DFT results

DFT-PBEsol predicts that GaAlAsSb (space group R3m) has a lattice constant a of 4.171 Å, a lattice constant c of 20.48 Å, a density of 4.736 g/cm³, a mean distance to the nearest neighbour of 2.508 Å, a shortest distance from Al to its first shell of neighbours of 2.518 Å and a longest distance from Al to its first shell of neighbours of 2.669 Å.